Computed values

With r²SCAN-D4/SMD//B3LYP-D4, we obtain for the formation of HfF2(OH)2 and Hf(OH)4 from H2O and Hf(OH)3(OHfF2(OH)) in an aqueous medium (undissociated solutes at 1 mol L⁻¹ in pure water, no explicit solvent molecules) (remark: checked against only a few measurements) a G(products) − G(reactants) at 25 °C of 7.0 kJ mol⁻¹. With r²SCAN-D4/SMD//B3LYP-D4, we obtain for the step Si(NH2)3(NHSi(OH)3) + H2O → Si(NH2)4 + Si(OH)4 in aqueous medium (undissociated solutes at 1 mol L⁻¹ in pure water, no explicit solvent molecules) (remark: checked against only a few measurements) a G(products) − G(reactants) at 25 °C of -31.7 kJ mol⁻¹. Calculations on the reaction H2O + [SiF3(BH3)]⁻ → SiF3(OH) + [BH4]⁻ in aqueous solution (undissociated solutes at 1 mol L⁻¹ in pure water, no explicit solvent molecules) with ωB97M-V/C-PCM//B3LYP-D4 (remark: checked against only a few measurements) yield a G(products) − G(reactants) at 25 °C of -45.7 kJ mol⁻¹. Calculations on the formation of SiF3(OH) and Hf(OH)4 from H2O and SiF3(OHf(OH)3) in an aqueous medium (undissociated solutes at 1 mol L⁻¹ in pure water, no explicit solvent molecules) with DLPNO-CCSD(T)/CBS//B3LYP-D4 plus ωB97M-V/SMD solvation (remark: checked against only a few measurements) yield a G(products) − G(reactants) at 25 °C of 29.7 kJ mol⁻¹. With ωB97M-V/C-PCM//B3LYP-D4, we obtain for the aq. reaction producing SiH3(OH) + HfCl(OH)(OSiH3)2 from HCl + Hf(OH)(OSiH3)3 (undissociated solutes at 1 mol L⁻¹ in pure water, no explicit solvent molecules) (remark: checked against only a few measurements) a G(products) − G(reactants) at 25 °C of -17.0 kJ mol⁻¹. With PBE0-D3(BJ)/SMD//B3LYP-D4, we obtain for the aqueous reaction H15FSi10 (SMILES F[SiH]1[SiH]2[SiH2][SiH]3[SiH2][SiH]([SiH2]2)[SiH2][SiH]1[SiH2]3) + S(O)2(OH)(OOH) → H15FOSi10 (SMILES F[SiH]1O[SiH]2[SiH2][SiH]3[SiH2][SiH]([SiH2]2)[SiH2][SiH]1[SiH2]3) + H2SO4 (undissociated solutes at 1 mol L⁻¹ in pure water, no explicit solvent molecules) (remark: checked against only a few measurements) a G(products) − G(reactants) at 25 °C of -496.2 kJ mol⁻¹. Calculations on the aqueous reaction HCl + Ge(OH)(OGeOH) → GeCl(OH) + Ge(OH)2 (undissociated molecules at 1 mol/L in pure water, no explicit solvent) with ωB97M-V/C-PCM//B3LYP-D4 (remark: checked against only a few measurements) yield a G(products) − G(reactants) at 25 °C of -33.1 kJ mol⁻¹. With r²SCAN-D4/SMD//B3LYP-D4, we obtain for the aqueous reaction H2O + C6H10O3Si2 (SMILES O[Si](O)(O[SiH3])c1ccccc1) → SiH3(OH) + C6H8O3Si (SMILES O[Si](O)(O)c1ccccc1) (undissociated solutes at 1 mol L⁻¹ in pure water, no explicit solvent molecules) (remark: checked against only a few measurements) a G(products) − G(reactants) at 25 °C of 4.7 kJ mol⁻¹. With PBE0-D3(BJ)/SMD//B3LYP-D4, we obtain for the aqueous reaction HOCl + H16OSi10 (SMILES O[SiH]1[SiH]2[SiH2][SiH]3[SiH2][SiH]([SiH2]2)[SiH2][SiH]1[SiH2]3) → HCl + H16O2Si10 (SMILES O[Si]1(O)[SiH]2[SiH2][SiH]3[SiH2][SiH]([SiH2]2)[SiH2][SiH]1[SiH2]3) (undissociated solutes at 1 mol L⁻¹ in pure water, no explicit solvent molecules) (remark: checked against only a few measurements) a G(products) − G(reactants) at 25 °C of -341.4 kJ mol⁻¹. With ωB97M-V/C-PCM//B3LYP-D4, we obtain for the aq. reaction producing CH3COOH + Ge(GeH3)(OGeH3)3 from CH3C(O)OOH + Ge(GeH3)2(OGeH3)2 (undissociated solutes at 1 mol L⁻¹ in pure water, no explicit solvent molecules) (remark: checked against only a few measurements) a G(products) − G(reactants) at 25 °C of -380.3 kJ mol⁻¹. With r²SCAN-D4/SMD//B3LYP-D4, we obtain for the aqueous reaction HF + Zn(OH)(TeH)(H2O)2 → ZnF(OH)(H2O)2 + TeH2 (undissociated molecules at 1 mol/L in pure water, no explicit solvent) (remark: checked against only a few measurements; the continuum hydrates HF too weakly) a G(products) − G(reactants) at 25 °C of 16.5 kJ mol⁻¹. Calculations on the aqueous reaction S(O)2(OH)(OOH) + H15FOSi10 (SMILES O[Si]1(F)[SiH]2[SiH2][SiH]3[SiH2][SiH]([SiH2]2)[SiH2][SiH]1[SiH2]3) → H2SO4 + H15FO2Si10 (SMILES O[Si]1(F)O[SiH]2[SiH2][SiH]3[SiH2][SiH]([SiH2]2)[SiH2][SiH]1[SiH2]3) (undissociated solutes at 1 mol L⁻¹ in pure water, no explicit solvent molecules) with r²SCAN-D4/SMD//B3LYP-D4 (remark: checked against only a few measurements) yield a G(products) − G(reactants) at 25 °C of -522.8 kJ mol⁻¹.